DFT results

Calculations on Pa2SnS6 [C2/c, #15] with r²SCAN+rVV10 yield a computed minimum direct band gap of 1.58 eV and a computed band gap in the presence of spin-orbit coupling of 1.38 eV.
Calculations on CsCd2ScBr8 [C2/m, #12] with HSE yield a computed minimum direct band gap of 3.74 eV and a computed band gap in the presence of spin-orbit coupling of 3.41 eV.
With HSE, we obtain for Ca6N3I2Br [P-3m1] a computed minimum direct band gap of 3.49 eV, a computed band gap in the presence of spin-orbit coupling of 3.17 eV and a computed minimum direct band gap with spin-orbit coupling of 3.27 eV.
Calculations on Cu2ZrS3 [C2/m] with HSE yield a computed minimum direct band gap of 1.47 eV and a computed band gap in the presence of spin-orbit coupling of 1.39 eV.